formula; system; functional; remark; result
AlN(0001) with three F for every four top Al atoms, after adsorption of 4.0 HF per nm²; 1.00 nm² cell; r2SCAN+rVV10; "a rebuilt layer, which a real surface needn't reach; the polar slab has an unscreened field"; "mean Bader charge before the modification, lifted surface N bonded to 3 H of the added atoms -2.46 e; final mean Bader charge on lifted surface N with 3 bonds to added H -1.34 e; mean intact N–Al back-bond length prior to modification for a raised surface N atom that binds 3 added H 1.910 Å; average post-modification N–Al bond distance over the unbroken backbonds of lifted surface N coordinated to 3 added H 1.955 Å"
(100) face of cubic TaN carrying 5.2 adsorbed hydrogen atoms per nm², with no adsorbates beforehand; 0.77 nm² cell; r2SCAN+rVV10; "r2SCAN+rVV10's magnetism here may be an artefact; the slab may be too thin; the starting surface has a lower form"; "q_Ta from Bader analysis before modification, averaged over surface Ta that will bond to 1 added H 1.90 e; mean net atomic charge (Bader) after modification, surface Ta with 1 added H neighbors 2.10 e; pre-modification average Ta–N back-bond distance (bonds that remain unbroken) at surface Ta sites that bind 1 added H 2.189 Å; average backbond length to N after the modification for surface Ta bound to 1 of the added H (intact backbonds only) 2.214 Å"
GaN(10-10) (one OH per top Ga, one H per top N) after HCl adsorption of 1.0 nm⁻²; 0.99 nm² cell; r2SCAN+rVV10; a rebuilt layer, which a real surface needn't reach; "mean Bader charge before the modification, lifted surface N bonded to 1 H of the added atoms -1.51 e; final mean Bader charge on lifted surface N with 1 bonds to added H -1.13 e"
H-passivated Ge(110) slab, one H per top Ge atom, with 0.7 HCl per square nanometre adsorbed on it; 1.36 nm² cell; r2SCAN+rVV10; a rebuilt layer, which a real surface needn't reach; "q_Ge from Bader analysis before modification, averaged over surface Ge that will bond to 1 added Cl 0.31 e; mean net atomic charge (Bader) after modification, surface Ge with 1 added Cl neighbors 0.43 e; mean Ge–Ge back-bond length before modification, for back bonds that stay intact, surface Ge bonded to 1 of the added Cl 2.433 Å; mean Ge–Ge back-bond length after modification, intact back bonds of surface Ge bonded to 1 added Cl 2.431 Å"